Simulation summary

Crystal & Symmetry & Case & Functional & Result & expt. \\
\hline
Y$_4$SiSe$_3$ & Pm$\bar{3}$m & - & r2SCAN meta-GGA & volume 24.2 Å³ per atom & - \\
TaNa$_2$N$_2$ & P$\bar{3}$m1 & - & a learned potential, on a structure that the potential relaxed and DFT didn't & volume by a learned potential, on a structure that it relaxed and DFT didn't 15.08 Å³ per atom; formation energy by a learned potential, on a structure that it relaxed and DFT didn't -0.710 eV per atom; energy above rivals by a learned potential, on a structure that it relaxed and DFT didn't 70 meV per atom & - \\
MoTeSe & P6$_3$mc & - & optB86b-vdW & volume 22.8 Å³ per atom & - \\
SnTi$_2$Al$_2$Si$_2$O$_{13}$ & P312 & - & r2SCAN meta-GGA & static dielectric constant 11.3 & - \\
Mn$_2$MgCaO$_4$ & Pc & - & r2SCAN meta-GGA & shear modulus 26 GPa; Young's modulus 71 GPa & - \\
cubic cadmium selenide & F$\bar{4}$3m & - & r2SCAN+rVV10 & computed band gap 1.00 eV & band gap = 1.7 eV (zincblende, 300 K) \\
Ca$_2$Ge$_3$O$_8$ & C2/m & temperature: 300 & Boltzmann equation in the hybrid HSE06 & mean lattice thermal conductivity in HSE06 at 300 K 7.5 W/(m K); lattice thermal conductivity in its worst direction at 300 K by the Boltzmann equation in HSE06 6.01 W/(m K); ratio of the best direction's lattice thermal conductivity to the worst's at 300 K by the Boltzmann equation in HSE06 1.66; mean width of the phonons, as a share of their frequency, at 300 K by the Boltzmann equation in HSE06 2.49 %; share of the lattice thermal conductivity that is tunnelling between modes at 300 K by the Boltzmann equation in HSE06 6.38 % & - \\
SrIr2O4 & P21/m & - & r2SCAN meta-GGA & bulk modulus 133 GPa & - \\